Computed values

According to PBEsol, Cs2TiF4Cl2 (C2/m) has a unit-cell parameter a of 11.25 Å, a b-axis length of 6.851 Å, a c-axis length of 7.157 Å, a volumetric mass density of 3.211 g/cc, an average nearest-neighbor distance of 2.247 Å and a cell angle beta (conventional cell) of 120.3 degrees.
According to AM05+SOC, LaAlSi (P-6m2) (remark: doubtful) has an average vF of 3.574 10⁵ m/s.
According to LDA+U, FeKO3 (R3) has a maximum local spin moment of 2.756 μB.
At the BEEF-vdW level, D022 Ni3Ta ((001) in-plane biaxial strain of -1.2%) (remark: without LO-TO splitting) shows a highest optical phonon frequency at Γ of 254 1/cm.